{"formula": "RuCo2CuAl4 intermetallic", "sg": "I4/mmm", "xc": "DFT (r2SCAN)", "density of electronic states g(E) within roughly 0.2 eV on either side of the Fermi level [states/eV per atom]": 0.308}
{"formula": "BaLa3 intermetallic", "sg": "R-3m", "xc": "hybrid DFT (HSE06)", "density of electronic states g(E) within roughly 0.2 eV on either side of the Fermi level [states/eV per atom]": 1.328, "average electron speed at the Fermi level [10⁵ m/s]": 2.974}
{"formula": "Ir2Ni8Zn intermetallic", "sg": "C2/m", "case": "(100) surface plane, d_slab = 12.2 Å", "xc": "DFT (r2SCAN)", "density of electronic states g(E) within roughly 0.2 eV on either side of the Fermi level [states/eV per atom]": 1.013, "spin polarization near the Fermi level [%]": -55.33, "largest on-site spin moment [μ_B]": 1.098}
{"formula": "Ca2ScO3", "sg": "Immm", "case": "(001) surface, 9.9 Å film", "xc": "DFT-PBEsol", "density of electronic states g(E) within roughly 0.2 eV on either side of the Fermi level [states/eV per atom]": 0.326}
{"formula": "AuAg intermetallic", "sg": "P-3m1", "case": "(0001) surface plane, d_slab = 9.5 Å", "xc": "DFT (r2SCAN)", "density of electronic states g(E) within roughly 0.2 eV on either side of the Fermi level [states/eV per atom]": 0.266}
{"formula": "Pt5Cu4 intermetallic", "sg": "I4/mmm", "xc": "DFT-PBEsol", "density of electronic states g(E) within roughly 0.2 eV on either side of the Fermi level [states/eV per atom]": 0.942}
{"formula": "ordered Hf0.8Ti0.2N(001) surface", "sg": "I4/m", "case": "d_slab = 4.5 Å", "xc": "DFT-PBEsol", "density of electronic states g(E) within roughly 0.2 eV on either side of the Fermi level [states/eV per atom]": 0.550}
{"formula": "CoCu3 intermetallic", "sg": "C2/m", "case": "(010) surface plane, d_slab = 4.9 Å", "xc": "DFT-PBEsol", "density of electronic states g(E) within roughly 0.2 eV on either side of the Fermi level [states/eV per atom]": 0.999, "largest on-site spin moment [μ_B]": 1.725}
{"formula": "Ba2MgAu intermetallic", "sg": "P4/mmm", "xc": "DFT (r2SCAN)", "density of electronic states g(E) within roughly 0.2 eV on either side of the Fermi level [states/eV per atom]": 1.061}
{"formula": "V2NbTa2C5 (vanadium niobium tantalum carbide)", "sg": "I4/mmm", "xc": "DFT-PBEsol", "density of electronic states g(E) within roughly 0.2 eV on either side of the Fermi level [states/eV per atom]": 0.459, "Voigt–Reuss–Hill shear modulus [GPa]": 217.5, "Hill-averaged Young's modulus [GPa]": 533.2, "elastic constant C11 [GPa]": 606.8, "elastic constant C12 [GPa]": 239.4, "elastic constant C13 [GPa]": 128.1}
{"formula": "Mg8Ga", "sg": "I4/mmm", "case": "(001) surface, 6.6 Å film", "xc": "hybrid DFT (HSE06)", "density of electronic states g(E) within roughly 0.2 eV on either side of the Fermi level [states/eV per atom]": 0.510}
{"formula": "Heusler NbCo2Al(110) surface", "sg": "Fm-3m", "case": "d_slab = 8.3 Å", "xc": "DFT (LDA)", "density of electronic states g(E) within roughly 0.2 eV on either side of the Fermi level [states/eV per atom]": 0.942, "largest on-site spin moment [μ_B]": 0.000}
{"formula": "Ta3Cr", "sg": "P4/mmm", "case": "(110) surface, 6.7 Å film", "xc": "DFT-PBEsol", "density of electronic states g(E) within roughly 0.2 eV on either side of the Fermi level [states/eV per atom]": 1.325}
{"formula": "SrAuGa2Sn intermetallic", "sg": "Imm2", "case": "(100) surface plane, d_slab = 8.7 Å", "xc": "DFT (LDA)", "remark": "doubtful", "density of electronic states g(E) within roughly 0.2 eV on either side of the Fermi level [states/eV per atom]": 0.529}
{"formula": "CsNaSb", "sg": "I4/mmm", "case": "(100) surface, 5.5 Å film", "xc": "DFT-PBEsol", "density of electronic states g(E) within roughly 0.2 eV on either side of the Fermi level [states/eV per atom]": 0.633}
{"formula": "PuSi (plutonium monosilicide)", "sg": "Pnma", "xc": "DFT-PBEsol", "density of electronic states g(E) within roughly 0.2 eV on either side of the Fermi level [states/eV per atom]": 3.241, "spin polarization near the Fermi level [%]": 85.36, "largest on-site spin moment [μ_B]": 4.932}